Task: estimate the r2SCAN+U result for Na10Cu5Ti4SnO20 (No. 12) (remark: the magnetic order is undecided).
Answer: magnetic moment per atom 0.12 μB/atom

Q: What does DFT-r2SCAN give for MgSi7C7 (No. 156)?
A: The theoretical bandgap is 1.91 eV.

Q: What does DFT-r2SCAN give for TmB3O6 (No. 72)?
A: The crystallographic density Dx is 5.21 g/cm^3.

Task: estimate the DFT-r2SCAN result for Sc6VB8N3 (No. 164).
Answer: E_form -1.30 eV atom⁻¹

Task: estimate the r2SCAN+rVV10 result for Ba4PbBi5 (No. 12).
Answer: theoretical bandgap 0.00 eV

Q: What does derived from AMSET without the carriers' screening of phonons (r2SCAN's bands fitted to HSE06's, with spin-orbit coupling), and from the phonons' Boltzmann equation (r2SCAN) give for RbGe3As3 (No. 62) (temperature: 300)?
A: The dimensionless figure of merit at 300 K, optimised over hole concentration, using the computed phonon thermal conductivity is 0.07.

Task: estimate the r2SCAN+D4 result for H8SiBC4N (No. 2).
Answer: crystallographic density Dx 1.25 g/cm^3 and ΔE vs. competing phases 429 meV per atom

Task: estimate the DFT-r2SCAN result for LuBO3 (Cmcm).
Answer: modulus of rigidity 109 GPa and modulus of elasticity 274 GPa

Task: estimate the phonons alone in r2SCAN, at 300 K result for Ru3OsSi4 (No. 229).
Answer: electron MFP at 300 K from r²SCAN 40.2 nm

Q: What does r2SCAN+U+rVV10, for one domain at 0 K give for KFeSiO4 (No. 4)?
A: The abs(d33) is 0.0 pC/N.

Q: What does PBEsol, with the gap widened to HSE06's give for PtSiS (No. 198) (carriers: both)?
A: The ion-clamped dielectric constant (Eg increased to the HSE06 value) is 13.9 and the static permittivity εs (HSE06-corrected band gap) is 18.6.

Task: estimate the r2SCAN+D4 result for a (031)-oriented ordered Sb2Te0.5S2.5 surface (No. 31).
Answer: surface energy per unit area 0.20 J m⁻²

Task: estimate the DFT-PBEsol result for HfTaGeAs3 (No. 25).
Answer: E_form -0.58 eV atom⁻¹

Q: What does full matrix elements in PBEsol, on HSE06's bands give for TmTh2Pt2AgSn3 (No. 156) (carriers: holes)?
A: The μp (full-matrix-element calculation) is 390 cm² V⁻¹ s⁻¹.

Q: What does DFT-r2SCAN give for La6YCd (P-62c)?
A: The crystallographic density Dx is 6.25 g/cm^3, the ΔE vs. competing phases is 54 meV per atom, the energy of cohesion is 3.67 eV atom⁻¹ and the total DOS at the Fermi energy is 1.11 per eV per atom.

Q: What does DFT-HSE06 give for TlTbSe2 (No. 166) (remark: 4f levels left out)?
A: The theoretical minimum direct band gap is 2.52 eV and the theoretical band gap with SOC is 1.68 eV.

Task: estimate the r2SCAN+rVV10 result for the (130) surface of OF2 (Imm2).
Answer: surface energy per unit area 0.09 J m⁻²

Q: What does r2SCAN+rVV10 with the gap of HSE06, with independent particles give for IrTe3 (P21/c)?
A: The imaginary refractive index k of the film at 365 nm is 2.55 and the film n at 365 nm is 3.29.

Task: estimate the DFT-r2SCAN result for W2CuGaAl4 (No. 25).
Answer: E_form -0.16 eV atom⁻¹

Q: What does strained cells' levels (r2SCAN, without spin-orbit coupling) give for CsBaBiUO7 (Imma) (temperature: 900, bands: hse06, carriers: electrons, doping: 19)?
A: The electron deformation potential is 3.7 eV.

Q: What does DFT-r2SCAN give for ordered LiTa0.5Nb0.5O2 (No. 51)?
A: The electronic contribution to the dielectric constant from r2SCAN is 7.62.

Q: What does DFT-r2SCAN give for the (100) surface of ZnGaSnAs3 (C2221)?
A: The surface energy per unit area is 0.78 J m⁻².

Task: estimate the r2SCAN+rVV10 result for Cd4SnGe2SiAs8 (P1).
Answer: magnetic moment per atom 0.00 μB/atom

Q: What does DFT-r2SCAN give for LuSc3Se4 (No. 221)?
A: The E_form is -1.79 eV atom⁻¹.